Simulation summary

non-crystalline SiO₂ with 4.1 surface OH groups per square nanometer, reaction O-[C4H12NSi]* + Ru(acac)3 → O-Ru(acac)2* + [C4H12NSi]acac (Ru(acac)3 = tris(acetylacetonato)ruthenium) at a full inhibitor layer of bis(dimethylamino)dimethylsilane (bound by SiMe2(NMe2)2 + H* → SiC4H12N* + C2H7N; 2.1 per nm²), less one molecule per cell,, 1.45 nm² cell, gas at 10 Pa by transition-state theory on rev-vdW-DF2//r2SCAN+rVV10 (remark: not checked against measurements; one patch of a glass that a learned potential made; the reference layer relaxed to a lower form; the slab has a lower form; with estimated vibrations) → log10 of the net rate per site in s⁻¹, ignoring competing reactions (150 °C) -35.3, log10 of the net rate per site in s⁻¹, ignoring competing reactions (250 °C) -29.5, log10 of the net rate per site in s⁻¹, ignoring competing reactions (350 °C) -25.5
bare W(110), reaction Ru(tmm)(CO)3 → C7H5O3Ru* + H* (by C-H scission; Ru(tmm)(CO)3 = tricarbonyl(trimethylenemethane)ruthenium) at a full inhibitor layer of butanal (bound by butanal → C4H7O* + ½ H2; 4.0 per nm²), 1.48 nm² cell, gas at 10 Pa by transition-state theory on r2SCAN+rVV10 (remark: not checked against measurements; an unconfirmed saddle; assumes that the H is carried off; the inhibitors move aside, over an unknown barrier; with estimated vibrations) → log10 of the net rate per site in s⁻¹, ignoring competing reactions (150 °C) -20.6, log10 of the net rate per site in s⁻¹, ignoring competing reactions (250 °C) -17.3, log10 of the net rate per site in s⁻¹, ignoring competing reactions (350 °C) -15.0
clean Mo(110) surface, reaction BuPO3H2 → O2P(OH)Bu* + H* (by O-H scission; BuPO3H2 = butylphosphonic acid), 1.12 nm² cell, gas at 10 Pa by transition-state theory on r2SCAN+rVV10 (remark: this method missed its lab check on sticking probabilities) → log10 of the net rate per site in s⁻¹, ignoring competing reactions (150 °C) 4.3, log10 of the net rate per site in s⁻¹, ignoring competing reactions (250 °C) 4.3, log10 of the net rate per site in s⁻¹, ignoring competing reactions (350 °C) 4.3, log10 of the net rate per site in s⁻¹, ignoring competing reactions (450 °C) 4.2
clean Cu(111) surface, reaction HfCpCl3 → Hf(C5H5)Cl2* + Cl* (HfCpCl3 = trichloro(cyclopentadienyl)hafnium) at a full inhibitor layer of butanethiol (bound by BuSH → C4H9S* + ½ H2; 6.1 per nm²), less one molecule per cell,, 1.48 nm² cell, gas at 10 Pa by transition-state theory on r2SCAN+rVV10 (remark: not checked against measurements; a product has no bond to the surface, and might desorb; the product can fall back, so it assumes a further step that takes 1 s; with estimated vibrations) → log10 of the net rate per site in s⁻¹, ignoring competing reactions (150 °C) -24.7, log10 of the net rate per site in s⁻¹, ignoring competing reactions (250 °C) -22.0, log10 of the net rate per site in s⁻¹, ignoring competing reactions (350 °C) -20.7
amorphous WO3 with 4.1 OH per nm² (a model of tungsten's native oxide), reaction [C4H9S]* + MoO2Cl2 → Cl* + [C4H9S]MoO2Cl at a full inhibitor layer of butanethiol (bound by BuSH + OH* → C4H9S* + H2O; 4.1 per nm²), less one molecule per cell,, 1.46 nm² cell, gas at 10 Pa by transition-state theory on r2SCAN+rVV10 (remark: not checked against measurements; from a constrained structure, not a true saddle; in the adsorbed product the ligand only bridges to the surface; one patch of a glass that a learned potential made; other bonds change too; the separated products may be too high; with estimated vibrations) → log10 of the net rate per site in s⁻¹, ignoring competing reactions (250 °C) -2.9, log10 of the net rate per site in s⁻¹, ignoring competing reactions (400 °C) -2.4, log10 of the net rate per site in s⁻¹, ignoring competing reactions (550 °C) -2.1
clean TiN(100) surface, reaction [C5H7O2]* + RuO4 → [C5H7O2]O2RuO2* at a full inhibitor layer of acetylacetone (enol) (bound by Hacac → C5H7O2* + ½ H2; 3.4 per nm²), 1.78 nm² cell, gas at 10 Pa by transition-state theory on optB88-vdW//r2SCAN+rVV10 (remark: not checked against measurements; each molecule is taken to wait as the bound ion; its electronic state is in doubt; the adsorbed precursor is ionized, so this holds only at about one per cell; the product can fall back, so it assumes a further step that takes 1 s; with estimated vibrations) → log10 of the net rate per site in s⁻¹, ignoring competing reactions (150 °C) -3.2, log10 of the net rate per site in s⁻¹, ignoring competing reactions (250 °C) -1.1, log10 of the net rate per site in s⁻¹, ignoring competing reactions (350 °C) -1.2
amorphous HfO2 with 6.7 OH per nm², reaction O-H* + HfCp(NMe2)3 → O-Hf(C5H5)(NMe2)2* + HNMe2 (HfCp(NMe2)3 = (cyclopentadienyl)tris(dimethylamido)hafnium) at a full inhibitor layer of (dimethylamino)trimethylsilane (bound by SiMe3(NMe2) + H* → SiC3H9* + C2H7N; 2.5 per nm²), 1.19 nm² cell, gas at 10 Pa by transition-state theory on HSE06-D3(BJ)//r2SCAN+rVV10 (remark: not checked against measurements; a surface atom is drawn up, over an unknown barrier; an unconfirmed saddle; one patch of a glass that a learned potential made; other bonds change too; the separated products may be too high; with estimated vibrations) → log10 of the net rate per site in s⁻¹, ignoring competing reactions (150 °C) -21.8, log10 of the net rate per site in s⁻¹, ignoring competing reactions (250 °C) -19.0, log10 of the net rate per site in s⁻¹, ignoring competing reactions (350 °C) -17.1
amorphous Al2O3 with 7.2 OH per nm², reaction O-H* + Hf(NEtMe)4 → O-Hf(NEtMe)3* + HNEtMe (Hf(NEtMe)4 = tetrakis(ethylmethylamido)hafnium), 2.22 nm² cell, gas at 10 Pa by transition-state theory on optB88-vdW//r2SCAN+rVV10 (remark: r2SCAN+rVV10 missed its lab check on sticking probabilities; an upper limit; includes a surface proton's move; no saddle was found; one patch of a glass that a learned potential made; the slab has a lower form; with estimated vibrations) → log10 of the net rate per site in s⁻¹, ignoring competing reactions (150 °C) 4.1, log10 of the net rate per site in s⁻¹, ignoring competing reactions (250 °C) 4.1, log10 of the net rate per site in s⁻¹, ignoring competing reactions (350 °C) 4.0, log10 of the net rate per site in s⁻¹, ignoring competing reactions (450 °C) 4.0
clean Ru(0001) surface, reaction C6H9* + H2O → hexyne + OH* at a full inhibitor layer of 3-hexyne (bound by hexyne → C6H9* + ½ H2; 3.2 per nm²), 1.57 nm² cell, gas at 10 Pa by transition-state theory on r2SCAN+rVV10 (remark: this method missed its lab check on layers' densities and losses; a higher saddle may lie on the way; the loss may only thin the layer) → log10 of the net rate per site in s⁻¹, ignoring competing reactions (150 °C) -18.8, log10 of the net rate per site in s⁻¹, ignoring competing reactions (250 °C) -13.7, log10 of the net rate per site in s⁻¹, ignoring competing reactions (350 °C) -10.3, log10 of the net rate per site in s⁻¹, ignoring competing reactions (450 °C) -7.8
a-Si₃N₄ slab terminated by NH₂ (4.3 nm⁻²) and NH (4.3 nm⁻²), reaction N-H* + Hf(NEtMe)4 → N-Hf(NEtMe)3* + HNEtMe (Hf(NEtMe)4 = tetrakis(ethylmethylamido)hafnium) at a full inhibitor layer of acetic acid (bound by AcOH + NH2* → C2H3O2* + NH3; 4.3 per nm²), less one molecule per cell,, 1.16 nm² cell, gas at 10 Pa by transition-state theory on rev-vdW-DF2//r2SCAN+rVV10 (remark: not checked against measurements; crowded by its periodic images; its edge-sharing tetrahedra may be unusually reactive; one patch of a glass that a learned potential made; the slab has a lower form; with estimated vibrations) → log10 of the net rate per site in s⁻¹, ignoring competing reactions (150 °C) -9.9, log10 of the net rate per site in s⁻¹, ignoring competing reactions (250 °C) -8.9, log10 of the net rate per site in s⁻¹, ignoring competing reactions (350 °C) -8.2
amorphous MoO₃ with an OH density of 4.1 nm⁻², as a model of native Mo oxide, reaction C3H9Si* + H2 → C3H10Si + H* at a full inhibitor layer of (dimethylamino)trimethylsilane (bound by SiMe3(NMe2) + H* → SiC3H9* + C2H7N; 2.7 per nm²), 1.46 nm² cell, gas at 10 Pa by transition-state theory on rev-vdW-DF2//r2SCAN+rVV10 (remark: r2SCAN+rVV10 missed its lab check on layers' densities and losses; one patch of a glass that a learned potential made; the loss may only thin the layer; with estimated vibrations) → log10 of the net rate per site in s⁻¹, ignoring competing reactions (150 °C) -25.4, log10 of the net rate per site in s⁻¹, ignoring competing reactions (250 °C) -20.0, log10 of the net rate per site in s⁻¹, ignoring competing reactions (350 °C) -16.4, log10 of the net rate per site in s⁻¹, ignoring competing reactions (450 °C) -13.8
non-crystalline TiO₂ with 4.1 surface OH groups per square nanometer, reaction O-H* + HfCl4 → O-HfCl3* + HCl at a full inhibitor layer of acetic acid (bound by AcOH + OH* → C2H3O2* + H2O; 4.1 per nm²), less one molecule per cell,, 1.46 nm² cell, gas at 10 Pa by transition-state theory on r2SCAN+rVV10 (remark: not checked against measurements; one patch of a glass that a learned potential made; with estimated vibrations) → log10 of the net rate per site in s⁻¹, ignoring competing reactions (150 °C) 4.2, log10 of the net rate per site in s⁻¹, ignoring competing reactions (250 °C) 4.1, log10 of the net rate per site in s⁻¹, ignoring competing reactions (350 °C) 4.0
Cu₂O(100) surface bearing 5.6 bridging OH groups per nm², representing the native oxide of copper, reaction O-H* + Ru(C6H6)(chd) → O-Ru(chd)(C6H6·H)* (Ru(C6H6)(chd) = (benzene)(1,3-cyclohexadiene)ruthenium), 1.43 nm² cell, gas at 10 Pa by transition-state theory on r2SCAN+rVV10 (remark: this method missed its lab check on sticking probabilities; a lower path may exist; the product can fall back, so it assumes a further step that takes 1 s; with estimated vibrations) → log10 of the net rate per site in s⁻¹, ignoring competing reactions (150 °C) -15.9, log10 of the net rate per site in s⁻¹, ignoring competing reactions (250 °C) -15.5, log10 of the net rate per site in s⁻¹, ignoring competing reactions (350 °C) -15.1, log10 of the net rate per site in s⁻¹, ignoring competing reactions (450 °C) -14.8